Simulation summary

At the LDA level, WMoO6 in P4/mmm (remark: doubtful: it includes the strain energy of another functional's geometry) shows a heat of formation of -2.3 eV/atom.